Crystal & Space group & System & Method & Remark & Result \\
\hline
CaC6 & P63/mmc & Zr substituting for Ca, 1 in 8 & AM05 & doubtful: it includes the strain energy of another functional's geometry & substitution energy 1.13 eV \\
orthorhombic ordered Ge₀.₂₅Si₀.₇₅ & Pmm2, orthorhombic & substitutional As impurity at the Ge site (As_Ge), 1/8 substitution & vdW-DF3-opt1 & - & calculated gap between filled and empty levels 0.000 eV \\